| crystal | symmetry | system | theory | result |
|---|---|---|---|---|
| TiSnS$_{2}$Se$_{2}$ | #10 | two-dimensional (2D) nanosheet, 1 layer thick | PBE+D3(BJ) | average nearest-neighbor distance 2.528 Å; height difference Δz between the highest and lowest atoms 3.271 Å; lattice parameter along the a axis 3.533 Å; b 6.416 Å |
| ordered InP$_{0.5}$Sb$_{0.5}$(11$\bar{2}$0) | #156 | 4.3 Å thick | DFT (LDA) | average nearest-neighbor distance 2.539 Å; separation of the film's two opposite outermost atomic planes 3.141 Å; minimum interatomic distance 2.466 Å |